Calculated properties

Crystal & Space group & Case & Theory & Remark & Binding energy E$_b$ (positive values indicate an attractive interaction) [eV] \\
\hline
Ru & P63/mmc & C-O pair (interstitial C and interstitial O), 96-site supercell, 2.46 Å apart, sharing 2 host neighbours, C beside 6 Ru, O beside 4 Ru & RPBE on rescaled r2SCAN geometries & not checked against measurements; may not be converged with the cell's size & -0.261 \\
Mo (molybdenum) & Im$\bar{3}$m & Ru_Mo-H_i pair, 108-site supercell, pair separation 4.76 Å, 1 common host neighbor, H coordinated by 4 Mo & RPBE on rescaled r2SCAN geometries & not checked against measurements & 0.018 \\
Cu (copper) & Fm$\bar{3}$m & Co–Co solute pair (both atoms on Cu lattice sites), supercell of 108 sites, pair 2.52 Å apart on sites 2.53 Å apart with 4 host neighbours in common, moments aligned parallel & PBEsol on rescaled r2SCAN geometries & the same calculation in r2SCAN missed its lab check on indium's pairs in Cu and Ag & 0.179 \\